DFT results

Calculations on amorphous TiO2-Ga2O3-GeO2-SiO2 (24.6 mol% GeO2, 23.4 mol% SiO2 and 17 mol% Ga2O3, balance TiO2) with r2SCAN+rVV10 (remark: a learned potential made the glass) yield a ρ of 3.74 g/cm³.

Calculations on amorphous Co54Fe23Nb13Ta10 with r2SCAN meta-GGA (remark: a learned potential made the glass) yield a ρ of 9.781 g/cm³, an average coordination number of 12.575, a bond length (mean) of 2.635 Å and an energy of formation of 0.066 eV atom⁻¹.